{"formula": "low-density a-InGaZnO4 (ρ = 4.75 g/cm³)", "case": "Ga atom (bonded to 4 O; 3.69 Å from the defect) at an O vacancy (charge +2; the missing O was bonded to 1 In and 2 Ga; nearest metals In at 2.5 Å, Ga at 2.6 Å, Ga at 2.8 Å, Zn at 3.3 Å and Zn at 3.3 Å)", "xc": "r2SCAN meta-GGA", "remark": "not checked against measurements; a learned potential made the glass; without the cell's charged background, about 0.2 eV higher per unit of positive charge; with the core hole its sign may differ", "initial-state gallium 1s core-electron binding energy minus its mean value in the film without defects [eV]": 0.09, "initial-state contribution to the Ga 1s binding energy shift, referenced to the same atom with no defect present [eV]": 0.25}
{"formula": "am-Ga2O3", "case": "Ga atom (bonded to 5 O; 3.77 Å from the defect) at an O vacancy holding one H (charge -1; as H on metal; the missing O was bonded to 3 Ga; nearest metals Ga at 1.3 Å, Ga at 1.8 Å, Ga at 2.5 Å, Ga at 3.0 Å and Ga at 3.1 Å)", "xc": "r2SCAN meta-GGA", "remark": "not checked against measurements; a learned potential made the glass; metals trap two of the electrons, and in HSE06 such forms are almost never as stable as charge +1; without the cell's charged background, about 0.2 eV higher per unit of positive charge; with the core hole its sign may differ", "initial-state gallium 1s core-electron binding energy minus its mean value in the film without defects [eV]": 0.41, "initial-state contribution to the Ga 1s binding energy shift, referenced to the same atom with no defect present [eV]": 0.39}
{"formula": "a-InGaZnO (In:Ga:Zn = 1:3:2)", "case": "Ga atom (bonded to 4 O; 3.67 Å from the defect) at an O vacancy (charge +2; the missing O was bonded to 3 Ga; nearest metals Ga at 2.3 Å, Ga at 2.6 Å, Ga at 2.8 Å, Ga at 2.8 Å and Zn at 2.9 Å)", "xc": "r2SCAN meta-GGA", "remark": "not checked against measurements; a learned potential made the glass; without the cell's charged background, about 0.2 eV higher per unit of positive charge; with the core hole its sign may differ", "initial-state gallium 1s core-electron binding energy minus its mean value in the film without defects [eV]": 0.30, "initial-state contribution to the Ga 1s binding energy shift, referenced to the same atom with no defect present [eV]": 0.19}